We ran r²SCAN on Cd$_2$TeS (space group P4/mmm, No. 123) and found that its elastic stiffness constant C$_{44}$ is 27.98 GPa, its Poisson's ratio (Voigt–Reuss–Hill average) is 0.296, its polycrystalline longitudinal sound velocity is 4.016 km/s, its polycrystalline transverse sound velocity is 2.161 km/s and its Debye characteristic temperature from elastic data is 247.3 K.

We ran PBE+D3(BJ) on In2TeSe (space group R3m) and found that its elastic stiffness constant C$_{44}$ is 11.03 GPa and its Poisson's ratio (Voigt–Reuss–Hill average) is 0.262.